compound, case, method, remark, E_segr vs interstitial solute in bulk IrAl (<0 = bound) [eV]
interstitial N at the Σ3 (112)[1-10] symmetric tilt grain boundary in IrAl with the CsCl structure, "lowest-energy interstitial site, one solute atom per 0.88 nm²", r2SCAN meta-GGA, not checked against measurements, -1.93